First-principles data

Crystal	Symmetry	Method	Remark	Alloy formation enthalpy from the R3̄c parent compounds Sc₂O₃ and Ga₂O₃ [meV/atom]
Sc₃GaO₆	R3	DFT (PBE)	doubtful: it includes the strain energy of another functional's geometry	21.43